Computed values

We ran r²SCAN on BaInIO6 in P312 and found that its mean atomic volume is 16.1 A^3/atom.
We ran HSE06 on Tl2GeS3 in P-1 and found that its mean atomic volume is 29.4 A^3/atom.
When the magnesium mercury cadmium sulfide MgHgCd₂S₄ in I-42m is calculated with HSE06+D3, the mean atomic volume is 23.9 A^3/atom.
We ran r²SCAN on Zr4IrCu in I422 and found that its mean atomic volume is 19.5 A^3/atom.